Computed values

formula, case, functional, remark, result
alpha-Al2O3, "gallium-hydrogen pair (Ga_Al–H_i), charge 0, spin 1/2, about C3 symmetry, nucleus: Al with 6 O at 1.89 to 1.96 Å and 1 H at 1.96 Å, 1.96 Å from the atom with the most spin", DD-PBE0 on HSE06 geometries, this charge is never the stable one, quadrupole coupling eQVzz/h of ²⁷Al 0.71 MHz; net spin on the atom (in its Voronoi cell) 0.000 electrons
wurtzite AlN, "sulfur-vacancy pair (SN–VN), charge -1, spin 1/2, about C1 symmetry, nucleus: Al with 4 N at 1.86 to 1.90 Å, 6.07 Å from the atom with the most spin", hybrid DFT (HSE06), -, quadrupole coupling eQVzz/h of ²⁷Al -4.27 MHz; field-gradient asymmetry η 0.16; net spin on the atom (in its Voronoi cell) 0.008 electrons; net s spin on the atom (in its PAW sphere) 0.003 electrons; net p spin on the atom (in its PAW sphere) 0.004 electrons